Within PBEsol, Mg<sub>3</sub>GeZn<sub>2</sub>O<sub>6</sub> [P3m1] is found to have a m<sub>e</sub>* of 1.00 m_0. Within r2SCAN, Na<sub>6</sub>SiWO<sub>8</sub> [P2] ((100) in-plane biaxial strain of -0.5%) is found to have a m<sub>e</sub>* of 3.53 m_0. Mg<sub>2</sub>CdZn<sub>3</sub>S<sub>6</sub> [P3m1] was studied in mBJ, where its m<sub>e</sub>* equals 0.34 m_0. Within LDA, InBN<sub>2</sub> [P3m1] is found to have a m<sub>e</sub>* of 0.16 m_0. Ca<sub>2</sub>NiWO<sub>6</sub> [I4/m] was studied in mBJ, where its m<sub>e</sub>* equals 1.39 m_0. Within PBE+D3(BJ), InGa<sub>3</sub>S<sub>4</sub> [P3m1] is found to have a m<sub>e</sub>* of 0.18 m_0. Si3Ge3N8 [Pm] was studied in PBE, where its m<sub>e</sub>* equals 0.44 m_0. Within PBEsol, Ga<sub>3</sub>AlO<sub>6</sub> [R3] ((0001) in-plane biaxial strain of -0.8%) is found to have a m<sub>e</sub>* of 0.28 m_0. Within rev-vdW-DF2, Ge4SSe3 [Pm] (+3.6% biaxial strain in the (001) plane, other dimensions held) is found to have a m<sub>e</sub>* of 0.27 m_0. A sheet of SnGeSb4S8 was studied in PBEsol, where its m<sub>e</sub>* equals 0.15 m_0. AlNbC<sub>2</sub> [P6<sub>3</sub>mc] was studied in PBE (remark: doubtful: the gap is so narrow that the bands may be inverted), where its m<sub>e</sub>* equals 0.36 m_0. Within LDA, CsBiF<sub>4</sub> [R-3m] (under 1.5 GPa pressure) is found to have a m<sub>e</sub>* of 1.23 m_0.